Computed values

Within harmonic transition-state theory on rev-vdW-DF2, the reaction Ti(N(CH3)2)4* → Ti(N(CH3)2)3* + N(CH3)2* on Al-terminated γ-TiAl(110) (remark: this method missed its lab check on barriers) is found to have a log10 k_fwd (s⁻¹) at 200 °C of 11.2, a log10 k_fwd (s⁻¹) at 300 °C of 11.3, a log10 k_fwd (s⁻¹) at 400 °C of 11.4, a base-10 logarithm of the per-site reverse rate constant in s⁻¹ at 300 °C and unit coverages of 0.1 and a log10 of the fraction of gas-phase collisions with the surface that lead to reaction at 300 °C of 0.0.
the reaction SiH2(CH3)2* → SiH2CH3* + CH3* on Cu(111) was studied in harmonic transition-state theory on optB88-vdW//rev-vdW-DF2 (remark: the same calculation in rev-vdW-DF2 missed its lab check on barriers; only an estimate, as no saddle converged), where its log10 k_fwd (s⁻¹) at 200 °C equals 2.0, its log10 k_fwd (s⁻¹) at 300 °C equals 3.8, its log10 k_fwd (s⁻¹) at 400 °C equals 5.2, its base-10 logarithm of the per-site reverse rate constant in s⁻¹ at 300 °C and unit coverages equals 9.0 and its log10 of the fraction of gas-phase collisions with the surface that lead to reaction at 300 °C equals -8.3.
Within harmonic transition-state theory on rev-vdW-DF2, the reaction Ni(Me-amd)* → Ni(CH3NC(CH3)NCH2)* + H* on Ni-terminated δ-Ni2Si(100) (axes b < a < c) (Me-amd: N,N'-dimethylacetamidinate) (remark: this method missed its lab check on barriers; the barrier may be too low, as DFT didn't follow the whole path) is found to have a log10 k_fwd (s⁻¹) at 200 °C of 5.6, a log10 k_fwd (s⁻¹) at 300 °C of 6.8, a log10 k_fwd (s⁻¹) at 400 °C of 7.8 and a base-10 logarithm of the per-site reverse rate constant in s⁻¹ at 300 °C and unit coverages of 8.1.
the reaction Ti(N(CH3)2)2Cl2* + Al* → Ti(N(CH3)2)2Cl* + AlCl* on Al-terminated Al3Ti(110) was studied in harmonic transition-state theory on rev-vdW-DF2 (remark: this method missed its lab check on barriers; a lower path, on which other bonds change too, may exist), where its log10 of the forward rate constant in s⁻¹ at 200 °C, per site at unit coverages equals 3.0, its log10 of the forward rate constant in s⁻¹ at 300 °C, per site at unit coverages equals 4.8, its log10 of the forward rate constant in s⁻¹ at 400 °C, per site at unit coverages equals 6.1 and its base-10 logarithm of the per-site reverse rate constant in s⁻¹ at 300 °C and unit coverages equals 1.6.
Within harmonic transition-state theory on rev-vdW-DF2, the elementary step CH₃CHO* + * → CH₃CO* + H* on W(110) (remark: this method missed its lab check on barriers) is found to have a log10 k_fwd (s⁻¹) at 200 °C of 11.8, a log10 k_fwd (s⁻¹) at 300 °C of 12.1, a log10 k_fwd (s⁻¹) at 400 °C of 12.3, a base-10 logarithm of the per-site reverse rate constant in s⁻¹ at 300 °C and unit coverages of 5.1 and a log10 of the fraction of gas-phase collisions with the surface that lead to reaction at 300 °C of 0.0.
the reaction TaNBr2* → TaNBr* + Br* on N-terminated ε-TaN(10-11) was studied in harmonic transition-state theory on r²SCAN+rVV10//rev-vdW-DF2 (remark: the same calculation in rev-vdW-DF2 missed its lab check on barriers), where its log10 k_fwd (s⁻¹) at 200 °C equals 8.8, its log10 k_fwd (s⁻¹) at 300 °C equals 9.4, its log10 k_fwd (s⁻¹) at 400 °C equals 9.8 and its base-10 logarithm of the per-site reverse rate constant in s⁻¹ at 300 °C and unit coverages equals 8.3.
TaI* dissociation to Ta* and I* on the Al-terminated Al₃Ta(110) surface was studied in harmonic transition-state theory on r²SCAN+rVV10//rev-vdW-DF2 (remark: the same calculation in rev-vdW-DF2 missed its lab check on barriers), where its log10 k_fwd (s⁻¹) at 200 °C equals 1.8, its log10 k_fwd (s⁻¹) at 300 °C equals 3.6, its log10 k_fwd (s⁻¹) at 400 °C equals 4.9 and its base-10 logarithm of the per-site reverse rate constant in s⁻¹ at 300 °C and unit coverages equals 10.5.
the CH₃CHC(C)O* + O* → CH₂CHC(C)O* + OH* step on the (321) surface of Mo was studied in harmonic transition-state theory on r²SCAN+rVV10//rev-vdW-DF2 (remark: the same calculation in rev-vdW-DF2 missed its lab check on barriers), where its log10 of the forward rate constant in s⁻¹ at 200 °C, per site at unit coverages equals -2.0, its log10 of the forward rate constant in s⁻¹ at 300 °C, per site at unit coverages equals 0.7, its log10 of the forward rate constant in s⁻¹ at 400 °C, per site at unit coverages equals 2.6 and its base-10 logarithm of the per-site reverse rate constant in s⁻¹ at 300 °C and unit coverages equals 0.3.
Within harmonic transition-state theory on rev-vdW-DF2, the reaction AlH(N(CH3)2)* → Al(N(CH3)2)* + H* on Al-terminated θ-CuAl2(001) (remark: this method missed its lab check on barriers) is found to have a log10 k_fwd (s⁻¹) at 200 °C of 4.4, a log10 k_fwd (s⁻¹) at 300 °C of 5.9, a log10 k_fwd (s⁻¹) at 400 °C of 6.9 and a base-10 logarithm of the per-site reverse rate constant in s⁻¹ at 300 °C and unit coverages of 9.4.
the reaction Mo(N(CH3)2)N* → Mo(N(CH3)2)* + N* on Mo/N-terminated β-Mo2N(001) was studied in harmonic transition-state theory on rev-vdW-DF2 (remark: this method missed its lab check on barriers), where its log10 k_fwd (s⁻¹) at 200 °C equals 0.4, its log10 k_fwd (s⁻¹) at 300 °C equals 2.6, its log10 k_fwd (s⁻¹) at 400 °C equals 4.1 and its base-10 logarithm of the per-site reverse rate constant in s⁻¹ at 300 °C and unit coverages equals 6.4.
Within harmonic transition-state theory on RPBE//rev-vdW-DF2, the elementary step CH₃C(C)CHC(CH₃)CHO* + * → CH₃C(C)CHC(CH₃)CO* + H* on Ru(0001) is found to have a log10 k_fwd (s⁻¹) at 200 °C of 13.0, a log10 k_fwd (s⁻¹) at 300 °C of 13.1, a log10 k_fwd (s⁻¹) at 400 °C of 13.1 and a base-10 logarithm of the per-site reverse rate constant in s⁻¹ at 300 °C and unit coverages of 5.9.
Within harmonic transition-state theory on rev-vdW-DF2, the surface reaction HCN_ads → CH_ads + N_ads on CoAl(110), Al/Co termination (remark: this method missed its lab check on barriers) is found to have a log10 k_fwd (s⁻¹) at 200 °C of -3.5, a log10 k_fwd (s⁻¹) at 300 °C of -0.6, a log10 k_fwd (s⁻¹) at 400 °C of 1.4, a base-10 logarithm of the per-site reverse rate constant in s⁻¹ at 300 °C and unit coverages of -1.0 and a log10 of the fraction of gas-phase collisions with the surface that lead to reaction at 300 °C of 0.0.
the reaction SiN* → N* + Si* on Ir(211) was studied in harmonic transition-state theory on r²SCAN+rVV10//rev-vdW-DF2 (remark: the same calculation in rev-vdW-DF2 missed its lab check on barriers), where its log10 k_fwd (s⁻¹) at 200 °C equals 3.6, its log10 k_fwd (s⁻¹) at 300 °C equals 5.3, its log10 k_fwd (s⁻¹) at 400 °C equals 6.4 and its base-10 logarithm of the per-site reverse rate constant in s⁻¹ at 300 °C and unit coverages equals -0.4.
the reaction CH3CHCH* → CH3CCH* + H* on Si-terminated hexagonal MoSi2(10-11) was studied in harmonic transition-state theory on r²SCAN+rVV10//rev-vdW-DF2 (remark: the same calculation in rev-vdW-DF2 missed its lab check on barriers), where its log10 k_fwd (s⁻¹) at 200 °C equals 5.4, its log10 k_fwd (s⁻¹) at 300 °C equals 6.7, its log10 k_fwd (s⁻¹) at 400 °C equals 7.6 and its base-10 logarithm of the per-site reverse rate constant in s⁻¹ at 300 °C and unit coverages equals 3.7.
the elementary step CHCHC(CHC)CHC* + * → CCHC(CHC)CHC* + H* on Ni(111) was studied in harmonic transition-state theory on r²SCAN+rVV10//rev-vdW-DF2 (remark: the same calculation in rev-vdW-DF2 missed its lab check on barriers), where its log10 k_fwd (s⁻¹) at 200 °C equals 7.8, its log10 k_fwd (s⁻¹) at 300 °C equals 8.8, its log10 k_fwd (s⁻¹) at 400 °C equals 9.5 and its base-10 logarithm of the per-site reverse rate constant in s⁻¹ at 300 °C and unit coverages equals 9.1.
the reaction Rh(acac)(cod)* + O* → Rh(acac)* + cyclo[CH(O)CH2CH2CHCHCH2CH2CH]* on Rh(111) (acac: acetylacetonate, cod: 1,5-cyclooctadiene) was studied in harmonic transition-state theory on RPBE//rev-vdW-DF2 (remark: the path may rise further; only an estimate, as no saddle converged), where its log10 of the forward rate constant in s⁻¹ at 200 °C, per site at unit coverages equals -13.9, its log10 of the forward rate constant in s⁻¹ at 300 °C, per site at unit coverages equals -9.1, its log10 of the forward rate constant in s⁻¹ at 400 °C, per site at unit coverages equals -5.7 and its base-10 logarithm of the per-site reverse rate constant in s⁻¹ at 300 °C and unit coverages equals 1.3.